Simulation summary

TlSe-type InGaTe2, Sb_Ga, substituted fraction x = 1/8 by SOGGA11 (remark: doubtful: it relaxed to a cell whose proportions differ from the given one's by over 8%) => calculated HOMO-LUMO gap 0.000 eV
stannite copper zinc germanium sulfide, Fe_Ge, substituted fraction x = 1/4 by DFT-r2SCAN => net spin magnetisation per cell 4 Bohr magnetons, max. atomic spin moment ms 3.546 Bohr magnetons
Ga3Al3P5As [P2], As_P⁰ (site 3 of 3), 24-atom simulation cell, with respect to the elemental phases by AM05 (remark: doubtful: it includes the strain energy of another functional's geometry) => E_f 0.26 eV
TiV2Mo, slab cut parallel to the (110) plane, approximately 9 Å thick, with Zr on the outermost Ti sites by DFT-PBEsol => electronic DOS in a window of about ±0.2 eV centered on the Fermi energy 1.503 states/eV per atom
Zn8S5Te3 [Cm], V_Te⁰ (site 2 of 3), 32-atom supercell by DFT-HSE06 => average outward movement of the atoms coordinating the defect site -0.296 Å, maximum host-atom displacement 0.738 Å
Ag2AlBS4 [C2] by DFT-PBEsol (remark: doubtful: it relaxed to a cell whose proportions differ from the given one's by over 8%) => calculated band gap 2.02 eV
PtPd6Ag [Fm-3m], Fe_Pd, substituted fraction x = 1/24 by DFT-r2SCAN (remark: doubtful) => net spin magnetisation per cell 12.31 Bohr magnetons
BaMg2Sn2 [P4/nmm], (100) face, 7.3-Å-thick slab by DFT-PBEsol => electron work function 3.61 eV